r²SCAN gives PtCa2Ge2 (C2/m) an absorption cross section per unit volume of a small sphere in water from 400 to 700 nm of 15 μm²/μm³ and an absorption cross section per unit volume of a small sphere in water from 700 to 1350 nm of 8.5 μm²/μm³.
r²SCAN gives Ba2AlTaO6 (R-3m) a bulk/shear modulus ratio of 1.99, a compressional wave velocity of 5.76 km s⁻¹, a transverse acoustic velocity of 3.16 km s⁻¹, a mean acoustic wave velocity of 3.52 km s⁻¹, a Debye temperature of 441 K and a theoretical minimum κL of 1.2 W m⁻¹ K⁻¹.
r2SCAN+rVV10 gives MgKCsBr4 (P21/m) a hole mass along the b-axis of 0.50 m_0 and a hole band mass in a direction inclined at 5° to [001] of 30 m_0.
r²SCAN predicts that Hf3Sc3MnN8 (R-3m) has a manganese 3d density of states at the Fermi energy per eV per manganese atom of 0.088, a scandium 3d density of states at the Fermi energy per eV per scandium atom of 0.22, a hafnium 5d density of states at the Fermi energy per eV per hafnium atom of 0.21 and a nitrogen 2p density of states at the Fermi energy per eV per nitrogen atom of 0.035.
r²SCAN predicts that Ta2Mn3Al (P63/mmc) has a net magnetization of 0.00 Bohr magnetons per atom.
r²SCAN predicts that Cu2NiMg8 (C2/m) has an interband imaginary permittivity ε″ at 3 eV of 6.7 and an interband imaginary permittivity ε″ at 5 eV of 1.9.
r2SCAN+rVV10 gives YPSe2S2 (P-1) a density-of-states mass md* for holes of 2.7 m_0, an effective density of states at the valence band edge at room temperature of 1.1e+20 cm⁻³ and a splitting of the top two valence bands of 0.13 eV.
r²SCAN gives MoWVTi (F-43m) an interband imaginary permittivity ε″ at 0.5 eV of 111, an interband imaginary permittivity ε″ at 0.75 eV of 82, an interband imaginary permittivity ε″ at 1 eV of 47, an interband imaginary permittivity ε″ at 1.25 eV of 26, an interband imaginary permittivity ε″ at 1.5 eV of 21 and an interband imaginary permittivity ε″ at 2 eV of 23.
r²SCAN gives AgPt4La2As3 (P-4m2) an ωp of 3.46 eV, a root mean square (RMS) electron velocity on the Fermi surface of 4.22 ×10⁵ m/s, a bulk resistivity × electron mean free path of 19.9 ×10⁻¹⁶ Ω m², a lowest Drude plasma frequency of 2.19 eV, a maximum Drude plasma frequency of 3.95 eV and an electrical resistivity times electron mean free path (ρ·λ) for transport along the best axis of 15.9 ×10⁻¹⁶ Ω m².
r²SCAN predicts that InCuS2 (R3m) has an ε1 at 633 nm of 7.4 and an imaginary part of the dielectric constant at a wavelength of 633 nm of 4.3.
r²SCAN predicts that Nb2TiB6 (P6/mmm) has a shortest B–B bond length of 1.76 Å, a distance between the nearest titanium and boron atoms of 2.41 Å and a distance between the nearest niobium and boron atoms of 2.43 Å.
r²SCAN predicts that In5ZnSc2 (Amm2) has an average volume per atom of 21.7 A^3/atom.
r²SCAN gives Pu3Na5O12 (P-62m) a μ_Pu of 1.64 μB.
r2SCAN+U predicts that kamchatkite (KCu3O9S2Cl) (Pnma) has a net magnetization of 0.00 Bohr magnetons per atom.
r²SCAN predicts that Ti2ZrMg (P4mm) has a hyperbolic window width of 0.00 eV and a ⟨ε2^inter⟩ (800–2500 nm) of 46.
r²SCAN predicts that Y3Mg (Immm) has an interband imaginary permittivity ε″ at 3 eV of 7.8 and an interband imaginary permittivity ε″ at 5 eV of 4.2.